Computed values

We ran RPBE on the bcc Mo(110) / 15 atomic planes of O-terminated monoclinic MoO2(010) / bcc Mo(110) junction (listed from the bottom up, matched at 12:3:12 surface cells, strained by up to 2.8%, each crystal's close-packed rows turned from the last one's by 12° then 12°) (remark: the same calculation in r2SCAN missed its lab check; an idealized interface; a layer is distorted or partly rebuilt) and found that its Dupré work of adhesion W_A between MoO2 and the Mo beneath it is 1.67 J/m2.
We ran HSE06 ΔSCF on r2SCAN geometries on the Al_C–B_C pair in diamond (carbon) (charge 0, atom: Al with 3 C at 1.78 Å and 1 B at 1.93 Å, part of the defect) (remark: such values missed their lab check, which had only other elements; one k-point can split like atoms by about 0.3 eV) and found that its Al 2p core-level shift with respect to Al_C in the -1 charge state is 2.55 eV.
We ran harmonic transition-state theory on RPBE//rev-vdW-DF2 on CO2* → CO* + O* on Si/Ti-terminated Ti5Si3(0001) (remark: the program warned about an electronic state; the saddle is mainly another motion than the bond's breaking) and found that its log10 of the forward rate constant in s⁻¹ at 200 °C is 4.7, its log10 of the forward rate constant in s⁻¹ at 300 °C is 6.1, its log10 of the forward rate constant in s⁻¹ at 400 °C is 7.1 and its common logarithm of the reaction probability per molecule striking the surface from the gas at 300 °C is 0.0.
When the band of the symmetric Si-H stretch of SiH2 bonded to two Si (one mode per cell) at the reacting site after the step Si2H6(g) → Si2H5* + H* (at an adatom and the nearest rest atom (bare Si and bare Si)) on clean Si(111) surface in its 2×2 reconstruction with adatoms (simulation cell of 1.5 nm²) is calculated with r2SCAN+rVV10 (remark: not checked against measurements; the product may have lower forms), the IR band intensity per simulation cell (electric field along the surface normal) is 2.7 km/mol.
When an isolated Al adatom on strained Pt(111) (in-plane ε_xx = ε_yy = −1.5%) is calculated with r2SCAN+rVV10 (remark: not checked against measurements; the program warned about an electronic state), the adatom migration barrier for hopping in the most favourable direction is 0.248 eV.
When CCCHC(O)CO(a) → CCCHCO(a) + CO(a) on the rhodium (100) surface is calculated with harmonic transition-state theory on r2SCAN+rVV10//rev-vdW-DF2 (remark: the same calculation in rev-vdW-DF2 missed its lab check on barriers), the log10 of the forward rate constant in s⁻¹ at 200 °C is 11.2, the log10 of the forward rate constant in s⁻¹ at 300 °C is 11.6, the log10 of the forward rate constant in s⁻¹ at 400 °C is 11.8 and the log10 of the backward rate constant in site⁻¹ s⁻¹ at 300 °C and unit coverages is 0.9.
We ran DD-r2SCAN on a vacancy of N in BN [F-43m] (net spin 1 μB at charge 0 and 0 μB at charge -1) (remark: a lower electronic state was found; such values missed their lab check) and found that its ΔE_rel at q = 0, initial geometry q = -1 is 1.85 eV, its Huang–Rhys S of the final charge state 0 after a vertical transition at the geometry of charge state -1 is 24, its accepting-mode phonon energy ħΩ for charge state 0, along the 0/-1 configuration coordinate is 73 meV, its ΔE_rel at q = -1, initial geometry q = 0 is 1.42 eV, its Huang–Rhys S of the final charge state -1 after a vertical transition at the geometry of charge state 0 is 19 and its accepting-mode phonon energy ħΩ for charge state -1, along the 0/-1 configuration coordinate is 71 meV.
We ran PBEsol ΔSCF on r2SCAN+rVV10 geometries on a surface Co atom (bonded to H and 9 Co; level with the adsorbate-free surface's top heavy atom; one of 3 alike) beside reacted HI (split into I (on Co) and H (on Co)) on bare Co(0001) surface (coverage = 1.19/nm2) (remark: its lab check passed, but had no case like this; other products may be lower; about the mean of a spin-split line) and found that its Co 2p3/2 binding energy shift relative to the substrate peak is -0.16 eV.
We ran HISS on Fe on Ga's site next to a vacancy of Ga in wurtzite GaN [P63mc] (net spin 3 μB at charge +1 and 2 μB at charge 0) (remark: the spin is unsure; may be a broken-symmetry spin state; such values missed their lab check) and found that its PL FWHM (0 K, hole capture, initial charge 0) is 0.43 eV.
When the band of the symmetric N-H stretch of weakly hydrogen-bonded NH2 bonded to Si (5 modes per cell) at the reacting site after the step N-H* + MoF6 → N-MoF5* + HF on β-Si3N4(0001) surface terminated with 6.0 NH2 and 6.0 NH per nm² (simulation cell of 1.5 nm²) is calculated with r2SCAN+rVV10 (remark: not checked against measurements; other bonds also changed, which the equation doesn't show; the product may have lower forms), the IR band intensity per simulation cell (electric field along the surface normal) is 35 km/mol.
When an O atom (bonded to 2 Ga and 1 Zn; 3.19 Å from the defect) at an O vacancy (charge +2; the missing O was bonded to 4 Zn; nearest metals Zn at 2.2 Å, Zn at 2.5 Å, Zn at 2.6 Å, Ga at 3.3 Å and Ga at 3.6 Å) in amorphous multicomponent oxide with In, Ga and Zn cations in a mole ratio of 1:1:2 is calculated with r2SCAN (remark: not checked against measurements; a learned potential made the glass; without the cell's charged background, about 0.2 eV higher per unit of positive charge; with the core hole its sign may differ), the O 1s BE shift (initial state only) vs. mean O BE of the defect-free film is 0.34 eV and the initial-state chemical shift of the O 1s XPS binding energy from the same atom's defect-free value is 0.19 eV.
When V_N near the Al2O3/GaN(0001) interface (in the GaN, 0.9 Å away from interface 2 with Al2O3, nitrogen face (000-1)) is calculated with HISS (remark: one site in one model; shallow levels aren't counted; includes a wider rearrangement of the stack; the defect moves or rebonds away from this site), the preferred charge state in the p-type limit (Fermi level at the GaN VBM) is 3 e and the equilibrium charge state with E_F at the conduction band edge of GaN is 1 e.
When an ordered monolayer of the amine C12H27N (R-NH2 → RNH2*, R = dodecyl) on clean RuO2(110) surface (5.1 × 10¹⁴ molecules/cm², 2 per cell) is calculated with r2SCAN+rVV10 on rev-vdW-DF2 geometries (remark: this kind of calculation missed its lab check; r2SCAN+rVV10's magnetism here may be an artefact; such changes were mostly too negative; not every molecule is bonded to the surface; without spin, though the layer may be magnetic), the overlayer-induced change in work function ΔW is -1.42 eV.
When an O atom (neighbours Zn at 1.92 Å (which has 3 O), Zn at 1.96 Å (4 O), Zn at 2.03 Å (3 O), In at 2.35 Å (5 O); 2.66 Å from the defect) at an O vacancy (charge 0; the missing O was bonded to 1 Ga and 3 Zn; nearest metals Zn at 1.4 Å, Ga at 1.6 Å, Zn at 2.4 Å, Zn at 2.6 Å and Zn at 3.3 Å) in amorphous multicomponent oxide with In, Ga and Zn cations in a mole ratio of 1:3:6 (spectral broadening 1 eV, measured ZnO peak used as the energy calibration standard) is calculated with r2SCAN with half a core hole (remark: not checked against measurements; a learned potential made the glass; includes a lasting rearrangement of the glass), the O K-edge absorption intensity at the top of peak 1 of 3 (as a cross section) is 0.99 Mb, the peak absorption cross section at the oxygen K edge (2nd peak out of 3) is 0.95 Mb and the O K-edge XAS peak height (absolute cross section, 3rd of 3 peaks) is 0.59 Mb.
We ran ωB97X-D3(BJ) on HBr oxidative addition at Rh(Me-amd)(CO)2 forming RhH(Me-amd)Br(CO)2 in the gas phase (Me-amd: N,N'-dimethylacetamidinate) (remark: the path may end in a higher isomer of the product) and found that its Rh Hirshfeld charge (product) is 0.37 e.
When the 6-cation-layer free-standing (10-10) slab of hexagonal wurtzite ZnO (P63mc) ((2×1) slab cell, clean, 1 In-for-Zn and 1 N-for-O substitutions per 34 Å² surface unit cell, dopants in the surface cation plane) is calculated with LDA on r2SCAN+rVV10 geometries (remark: not checked against measurements), the solution energy (taking up bixbyite In2O3 and NH3 and giving off wurtzite ZnO and H2O) is 1.465 eV per In and the Δ(E_vac,near − E_vac,far) on doping (faces near to and far from the dopants) is -0.07 eV.
When Fe impurity in hexagonal MoP (molybdenum monophosphide) [P-6m2] (rich limits from the elemental reference phases or the onset of spontaneous vacancy formation, neglecting secondary compound phases) is calculated with optB86b-vdW on r2SCAN geometries (remark: the same calculation in r2SCAN missed its lab check; this route is in doubt), the activation energy for P-vacancy-mediated diffusion at equilibrium under Mo-rich conditions, referenced to the most stable site is 4.21 eV and the equilibrium activation energy for diffusion by the P vacancy mechanism, relative to its most stable site (P-rich limit) is 8.32 eV.
We ran r2SCAN+rVV10 on a gain peak (mostly the symmetric C-H stretch of CH3 bonded to Al) in the infrared difference spectrum (after less before, reacting groups only, field normal to the surface, 20 cm-1 line width) of the step AlMe2(OiPr) → AlMe(OiPr)* + Me* on pristine Mo(110) (simulation cell of 1.1 nm²) (remark: such values missed their lab check in r2SCAN+rVV10; the product may have lower forms) and found that its wave number (harmonic) is 3003 1/cm.
We ran HISS on the Fe_Y defect in cubic yttrium(III) oxide [Ia-3] (Y site surrounded by 6 O atoms averaging 2.28 Å away, m_tot(q = 0) = 5 μB, m_tot(q = -1) = 4 μB) (remark: the host also self-traps holes; such values missed their lab check) and found that its PL FWHM (0 K, hole capture, initial charge -1) is 0.63 eV.
We ran PBEsol ΔSCF on r2SCAN+rVV10 geometries on a C atom (in C6H17N3Zr; bonded to 2 H, N and Zr) of the adsorbed product of the step O-Zr(NMe2)3* + O → O-Zr(NMe2)2(NMeCH2)* + OH (earlier: Zr(NMe2)4 binds at O-H and loses NMe2 as HNMe2) on α-cristobalite SiO2(101) with 4.9 Q³ silanols/nm² (coverage = 0.61/nm2) (remark: its lab check passed, but had no case like this; the product may have lower forms; less sure, as electrons probably drifted into a level that the hole pulls down) and found that its C 1s binding energy (referenced to the vacuum level of the adsorbate-free surface, calibrated to one measured line) is 289.70 eV.
We ran DD-r2SCAN on the Nb_Hf–Si_Hf pair in monoclinic hafnium dioxide [P2_1/c] (spin state with total moment 0 μB for defect charge +1 and 1 μB for defect charge 0) and found that its mass-weighted displacement ΔQ between charge states +1 and 0 is 1.44 amu^½ Å and its largest single-atom relaxation between charge states +1 and 0 is 0.12 Å.
When HfO2/Si(001) interface with a nearby oxygen vacancy (2.7 Å into the amorphous HfO2 from interface 1, the upper (001) face of Si against HfO2, total charge +2, reaction: H in the O vacancy + H on a nearby anion → the vacancy + H2) is calculated with HSE06 (remark: one path at one site in one model; not checked against measurements), the forward reaction barrier is 0.99 eV.
When Hf on In's site next to interstitial F in InGaZnO4 [P2/m] (with its cations ordered, on the In site with 6 O neighbours at a mean 2.19 Å, net spin 0 μB at charge +2 and 1 μB at charge +1) is calculated with DD-r2SCAN (remark: the same atoms are lower as another defect; a lower electronic state was found; from an extrapolated curve; such values missed their lab check), the ΔE_rel at q = +1, initial geometry q = +2 is 4.16 eV and the Huang–Rhys S of the final charge state +1 after a vertical transition at the geometry of charge state +2 is 120.
We ran r2SCAN molecular dynamics on the recoil ejection of AlF from the surface of initially clean Al(111) with 21.8 F atoms added per nm² (AlF with its shared ligands kicked outward normal to the surface, its Al bonded to 3 surface Al and 5 surface F atoms, its F atoms making 1 bonds to surface Al, Al 1.01 Å under the uppermost atom, 0.83 nm², 0 K, one run at 12.74 eV recoil) and found that its ΔE_pot at 85.7 fs is 6.85 eV, its ΔE_pot at 111.96 fs is 8.04 eV, its ΔE_pot at 137.9 fs is 8.17 eV, its ΔE_pot at 163.4 fs is 8.02 eV and its ΔE_pot at 187.22 fs is 8.56 eV.